DFT results

Q: What does finite-field PBEsol give for those unreacted Si-H bonds that were held in place (14 per cell) around the step BH3(g) + H* → BH2* + H2(g) (at a surface Ge atom next to Ge) on H/Si(001)-(2×1) (2.4 nm² per periodic cell) (remark: not checked against measurements; the product may have lower forms; each bond is taken as a local mode)?
A: The summed infrared intensity of their stretches (after the step, field normal to the surface) is 162 km/mol.